| formula | symmetry | system | functional | remark | result |
|---|---|---|---|---|---|
| Ir2PdGe3 | P4/mmm | - | vdW-DF3-opt2 | doubtful: it includes the strain energy of another functional's geometry | energy of formation -0.05 eV per atom |
| HfNi2B2 | I4/mmm | - | r2SCAN+rVV10 | - | energy of formation -0.69 eV per atom |
| GaAlAsSb | Pmm2, #25 | -2.4% biaxial strain in the (001) plane | DFT (r2SCAN) | - | energy relative to the unstrained cell 10.10 meV/atom; mean in-plane stress, positive in tension -2.681 GPa |
| Sr<sub>2</sub>Ni<sub>2</sub>Si<sub>5</sub>Ge | Amm2, #38 | at 4 GPa | MACE-MPA-0 (machine-learned potential) | - | lowest optical phonon at the zone centre (negative if imaginary) 105.2 cm⁻¹ |
| Ca<sub>2</sub>MgSe<sub>3</sub> | Cc, #9 | - | DFT (r2SCAN) | - | lowest optical phonon at the zone centre (negative if imaginary) 38.13 cm⁻¹; mean electronic relative permittivity 3.861; long-wavelength refractive index (mean over directions) 1.965 |
| LaRu2SiAs | I4mm | - | HISS | - | density of states within about 0.2 eV of the Fermi level 0.309 states/eV per atom; shear modulus (Hill average) 100.5 GPa; Young's modulus (Hill average) 243.6 GPa; elastic constant C11 315.5 GPa; elastic constant C12 103.8 GPa; elastic constant C13 76.83 GPa |
| ZnHgWO4 | Cc | - | MACE-MPA-0+D3(BJ) (machine-learned potential) | - | shear modulus (Hill average) 25.80 GPa; Young's modulus (Hill average) 66.10 GPa; highest zone-centre vibration of the computed cell 840.3 cm⁻¹; energy of mixing from Zn2WO4 and Hg2WO4 in the C2/c structure -85.53 meV/atom; Poisson's ratio (Hill average) 0.281; longitudinal speed of sound in a polycrystal 3.289 km/s |
| HgBe<sub>4</sub>S<sub>5</sub> | I-4m2, #119 | -3% uniaxial strain along [110] | vdW-DF-cx | - | calculated smallest direct gap 1.928 eV |
| RuNO<sub>2</sub>F<sub>6</sub> | Cmmm, #65 | - | r2SCAN+D3(BJ) | doubtful | hole mass (harmonic mean over directions) 5.473 m_e |
| BaSrCa<sub>2</sub>O<sub>8</sub> | C2/m, #12 | - | DFT (LDA) | doubtful | mean electron mass 0.82 electron masses |
| MgLa2Zn | P4/mmm | - | MACE-MPA-0 (machine-learned potential) | without LO-TO splitting | top optical phonon 178 cm⁻¹ |
| BaLuTe<sub>2</sub> | R-3m, #166 | - | DFT (r2SCAN) | - | resistivity from phonons at 300 K (in the basal plane) 24.39 μΩ cm; resistivity from phonons at 300 K (along c) 29.95 μΩ cm; electron-phonon coupling constant λ 0.287; electrons' mean free path at 300 K 8.785 nm |